Calculated properties

Compound & Space group & Case & Functional & Result \\
\hline
MoNbS4Tl4 & Pm & wavelength: 633, thickness: 10 & DFT-r2SCAN & least plasma energy over polarisations 1.59 eV; reflectance at 633 nm 45 %; plasmonic quality −ε1/ε2 at 633 nm 0.15; lightness L* 72; redness a* 2; yellowness b* -1 \\
CuI4K & Cm & - & r2SCAN+rVV10 & least plasma energy over polarisations 0.12 eV; share of sunlight that a flat surface absorbs 63 %; plasmonic quality −ε1/ε2 at 633 nm 0.30; reflectance at 633 nm 36 % \\
NaSnS2 & R-3m & - & DFT-r2SCAN & least plasma energy over polarisations 2.03 eV; share of sunlight that a flat surface absorbs 70 %; plasmonic quality −ε1/ε2 at 633 nm 0.00; reflectance at 633 nm 20 %; transmittance of daylight through a film 10 nm thick 78 %; contrast of the reflectance between polarisations at 633 nm 3 points \\
Ac2BiPo & P4/mmm & wavelength: 633, thickness: 10 & DFT-r2SCAN & least plasma energy over polarisations 3.74 eV; width of the clear window above the lowest plasmon 0.03 eV; reflectance at 633 nm 28 %; plasmonic quality −ε1/ε2 at 633 nm 0.00; lightness L* 61; redness a* -1 \\
ordered Hf0.5Zr0.5N & R-3m & wavelength: 633, thickness: 10 & DFT-PBEsol & least plasma energy over polarisations 7.67 eV; ratio of the second-greatest to the greatest of the three principal plasma energies 1; width of the clear window above the lowest plasmon 0.00 eV; reflectance at 633 nm 94 %; plasmonic quality −ε1/ε2 at 633 nm 7.58; lightness L* 96 \\
rutile TaO2 & P42/mnm & - & DFT-r2SCAN & least plasma energy over polarisations 3.06 eV; share of sunlight that a flat surface absorbs 53 %; plasmonic quality −ε1/ε2 at 1550 nm 6.24; reflectance at 1550 nm 91 %; contrast of the reflectance between polarisations at 1550 nm 8 points; ratio of the second-greatest to the greatest of the three principal plasma energies 0.42 \\
AuGaZn & F-43m & - & DFT-r2SCAN & least plasma energy over polarisations 8.74 eV; share of sunlight that a flat surface absorbs 19 %; plasmonic quality −ε1/ε2 at 633 nm 2.32; reflectance at 633 nm 84 %; transmittance of daylight through a film 10 nm thick 38 % \\
LiO2Ti & I41/amd & - & DFT-r2SCAN & least plasma energy over polarisations 1.75 eV; share of sunlight that a flat surface absorbs 44 %; plasmonic quality −ε1/ε2 at 633 nm 0.78; reflectance at 633 nm 69 %; transmittance of daylight through a film 10 nm thick 77 %; contrast of the reflectance between polarisations at 633 nm 36 points \\
Li6NiSi3Zn2 & Cc & - & DFT-r2SCAN & least plasma energy over polarisations 4.56 eV; share of sunlight that a flat surface absorbs 45 %; plasmonic quality −ε1/ε2 at 555 nm 0.00; reflectance at 555 nm 28 %; transmittance of daylight through a film 10 nm thick 58 %; contrast of the reflectance between polarisations at 555 nm 1 points \\
ordered CuSe0.5S0.5 & P-6m2 & - & DFT-r2SCAN & least plasma energy over polarisations 1.34 eV; share of sunlight that a flat surface absorbs 61 %; plasmonic quality −ε1/ε2 at 633 nm 0.00; reflectance at 633 nm 22 %; transmittance of daylight through a film 10 nm thick 51 % \\
RbWO2F2 & P4/mmm & - & r2SCAN+rVV10 & least plasma energy over polarisations 0.14 eV; share of sunlight that a flat surface absorbs 53 %; plasmonic quality −ε1/ε2 at 633 nm 0.50; reflectance at 633 nm 58 % \\
KZrS2 & R-3m & - & r2SCAN+rVV10 & least plasma energy over polarisations 1.11 eV; share of sunlight that a flat surface absorbs 62 %; plasmonic quality −ε1/ε2 at 633 nm 0.00; reflectance at 633 nm 8 % \\
HfPV & I4/mmm & wavelength: 450, thickness: 10 & DFT-PBEsol & least plasma energy over polarisations 3.51 eV; reflectance at 450 nm 57 %; plasmonic quality −ε1/ε2 at 450 nm 0.25; lightness L* 80; redness a* 0.00; yellowness b* 0.00 \\
half-Heusler MgPdSb & F-43m & - & DFT-r2SCAN & least plasma energy over polarisations 6.27 eV; share of sunlight that a flat surface absorbs 36 %; plasmonic quality −ε1/ε2 at 633 nm 1.86; reflectance at 633 nm 65 %; transmittance of daylight through a film 10 nm thick 86 %; contrast of the reflectance between polarisations at 633 nm 0 points \\
Li3Sn2 & I4/mmm & wavelength: 800, thickness: 10 & DFT-PBEsol & least plasma energy over polarisations 3.70 eV; ratio of the second-greatest to the greatest of the three principal plasma energies 1; reflectance at 800 nm 74 %; plasmonic quality −ε1/ε2 at 800 nm 1.61; lightness L* 89; redness a* -1 \\
YPdIn2 & Cmcm & wavelength: 633, thickness: 10 & DFT-PBEsol & least plasma energy over polarisations 3.15 eV; reflectance at 633 nm 54 %; plasmonic quality −ε1/ε2 at 633 nm 0.11; lightness L* 78; redness a* -1; yellowness b* 2 \\